DFT results

crystal	space group	system	theory	result
PtPd8Zn2	C2/m	(100) surface, 20.1 Å film	DFT-r2SCAN	average distance from each atom to its closest neighbor 2.698 Å; height difference between the highest and lowest nuclei in the film 19.45 Å; closest atom–atom distance 2.633 Å
Ta5Sn	Cmmm	(010) surface, 13.7 Å film	DFT-r2SCAN	average distance from each atom to its closest neighbor 2.830 Å; height difference between the highest and lowest nuclei in the film 11.35 Å; closest atom–atom distance 2.745 Å
Fe1 Ge1 Rh2	I4/mmm, tetragonal	(100) surface, 4.0 Å slab	DFT-PBEsol	average distance from each atom to its closest neighbor 2.522 Å; height difference between the highest and lowest nuclei in the film 2.062 Å; closest atom–atom distance 2.518 Å
Pd1 Zn5	Cmmm, orthorhombic	(010) surface, 5.8 Å slab	DFT-r2SCAN	average distance from each atom to its closest neighbor 2.680 Å; height difference between the highest and lowest nuclei in the film 3.885 Å; closest atom–atom distance 2.680 Å
Br3 Rb1 V1	P6₃/mmc, hexagonal	(10-10) surface, 19.0 Å slab	DFT-r2SCAN	average distance from each atom to its closest neighbor 2.839 Å; height difference between the highest and lowest nuclei in the film 17.14 Å; closest atom–atom distance 2.631 Å
Ni8 P1	I4/mmm, tetragonal	(100) surface, 10.9 Å slab	DFT-PBEsol	average distance from each atom to its closest neighbor 2.367 Å; height difference between the highest and lowest nuclei in the film 9.518 Å; closest atom–atom distance 2.329 Å
Ir3 Pt1 Rh3	R-3, rhombohedral	(0001) surface, 8.8 Å slab	DFT-r2SCAN	average distance from each atom to its closest neighbor 2.652 Å; height difference between the highest and lowest nuclei in the film 6.757 Å; closest atom–atom distance 2.635 Å
HgGaTeI	P3m1	sheet, 3 layers	HSE06+D3	average distance from each atom to its closest neighbor 2.667 Å; thickness between the outermost atoms 23.88 Å; average layer spacing d_avg 9.190 Å